Simulation summary

Zn on Al's site next to Zr on Al's site in wurtzite AlN (P63mc) (charge 0) was studied in r²SCAN (remark: such values missed their lab check, which had only other elements), where its initial-state Al 2p BE shift vs. pristine bulk (one atom at 3.9 Å from the defect center, lower-valued of 2 distinct environments there) equals -0.20 eV, its Al 2p BE shift vs. defect-free bulk in the initial-state approximation (single atom 3.9 Å from the defect centre, higher-valued of 2 environments at this distance) equals 0.15 eV, its initial-state contribution to the Al 2p XPS binding-energy shift from the pristine crystal, averaged over 2 atoms 4.1 Å from the defect centre equals -0.25 eV, its initial-state contribution to the Al 2p XPS binding-energy shift from the pristine crystal, averaged over 2 atoms 4.4 Å from the defect centre equals -0.25 eV and its initial-state chemical shift of the aluminum 2p binding energy for one atom 6.3 Å from the centre of the defect, referenced to the perfect lattice equals 0.28 eV.

Within r²SCAN, a complex of Y at the Al position and Y at the Al position in α-alumina (#167) (charge state 0) (remark: such values missed their lab check, which had only other elements) is found to have an initial-state chemical shift of the aluminum 2p binding energy for one atom 2.4 Å from the centre of the defect, referenced to the perfect lattice of -0.09 eV, an initial-state chemical shift of the aluminum 2p binding energy for one atom 4.2 Å from the centre of the defect, referenced to the perfect lattice of -0.10 eV and an initial-state chemical shift of the aluminum 2p binding energy for one atom 4.3 Å from the centre of the defect, referenced to the perfect lattice of -0.13 eV.